First-principles data

Fe₂LiO₃ in Pnna; r²SCAN+U; volume: 11.3 Å³/atom
VOSe in C2/m; r²SCAN+rVV10; volume: 15.8 Å³/atom
NiNb in Pmc2₁, treated as non-magnetic; r2SCAN meta-GGA; volume: 14.0 Å³/atom
LuOsPd in Imma; r2SCAN meta-GGA; volume: 17.6 Å³/atom
LaOsO4 in Cmc21; HSE06 hybrid DFT; volume: 13.0 Å³/atom
Zr2Nb6Fe11 in P-6m2; r2SCAN meta-GGA; volume: 14.7 Å³/atom
Sn₅In₂V₃ in Pmc2₁, treated as non-magnetic; r2SCAN meta-GGA; volume: 21.2 Å³/atom
Cu3RuO4 in P-1; r2SCAN meta-GGA; volume: 11.5 Å³/atom
WZrO₅ in P2₁/c; r²SCAN+rVV10; volume: 12.7 Å³/atom
W2MnB4 in Immm; r2SCAN meta-GGA; volume: 9.5 Å³/atom
Ag2MgO2 in P-3m1; r2SCAN meta-GGA; volume: 12.1 Å³/atom
Sn₃InSb in R3m; r²SCAN+rVV10; volume: 34.9 Å³/atom